Computed values

crystal	symmetry	system	functional	average distance between Ag and its 2 nearest neighbours [Å]
Rb2AgAuC4	Pmmm	1 + 1 superlattice	HSE06	2.020